First-principles data

[DFT-r2SCAN] NiAl in Pm3̄m, Ti diffusion by exchange with a vacancy, Al-site substitutional–vacancy pair, vacancy also on the Al site: net atomic charge of Ti from Bader analysis, lowest-energy state = 1.42 e, Ti magnetic moment in the lowest-energy configuration = 0.0 μ_B, relaxation volume in the lowest-energy state = -3.2 Å³, shortest Ti-Ni distance in the lowest-energy state = 2.45 Å, shortest Ti-Al distance in the lowest-energy state = 2.89 Å